| Crystal | Symmetry | System | Theory | Remark | Result |
|---|---|---|---|---|---|
| GaAl2 | P-3m1 | +1.2% biaxial strain in the (0001) plane | r2SCAN | - | density of states within about 0.2 eV of the Fermi level 0.354 states/eV per atom; mean Fermi velocity 14.42 10⁵ m/s; energy relative to the unstrained cell 1.787 meV/atom; mean in-plane stress, positive in tension 0.711 GPa |
| intermetallic Ti$_{6}$GaPb | #187 | - | r2SCAN+SOC | doubtful | density of states within about 0.2 eV of the Fermi level 0.751 states/eV per atom |
| rutile palladium dioxide | - | - | r2SCAN | - | density of states within about 0.2 eV of the Fermi level 0.710 states/eV per atom |
| La2NiSnO6 | P4/mmm | at 6 GPa | rev-vdW-DF2 | - | density of states within about 0.2 eV of the Fermi level 0.155 states/eV per atom; spin polarisation near the Fermi level 7.84 %; largest spin moment on one atom 0.526 μB |
| Pt3CoSi4 | Pm | - | PBE | - | density of states within about 0.2 eV of the Fermi level 0.285 states/eV per atom |
| TiMo2Si2C5 | R3m | - | MS2 | - | density of states within about 0.2 eV of the Fermi level 0.432 states/eV per atom |
| ε-Au$_{3}$In | - | - | r2SCAN | - | density of states within about 0.2 eV of the Fermi level 0.292 states/eV per atom |
| Ta$_{3}$W$_{2}$C$_{5}$ (tantalum tungsten carbide) | #12 | -4.5% biaxial strain in the (001) plane | optB88-vdW | - | density of states within about 0.2 eV of the Fermi level 0.367 states/eV per atom |
| copper(II) sulfide | #131 | +2% biaxial strain in the (001) plane | revPBE | - | density of states within about 0.2 eV of the Fermi level 0.426 states/eV per atom; mean Fermi velocity 5.814 10⁵ m/s; energy relative to the unstrained cell 3.977 meV/atom; mean in-plane stress, positive in tension 1.655 GPa |
| GePbCSn | R3m | - | r2SCAN+rVV10 | - | density of states within about 0.2 eV of the Fermi level 0.193 states/eV per atom; mean Fermi velocity 4.862 10⁵ m/s |
| C1 Ge6 Sn1 | #156 | +1% uniaxial strain along [0001] | LDA | - | density of states within about 0.2 eV of the Fermi level 0.049 states/eV per atom; energy relative to the unstrained cell 1.164 meV/atom; uniaxial stress, positive in tension 1.806 GPa |
| Cu1 O6 Sb1 Sr2 | #225 | +1% uniaxial strain along [001] | PBEsol | - | density of states within about 0.2 eV of the Fermi level 0.332 states/eV per atom; largest spin moment on one atom 0.000 μB; energy relative to the unstrained cell 0.269 meV/atom; uniaxial stress, positive in tension 0.616 GPa |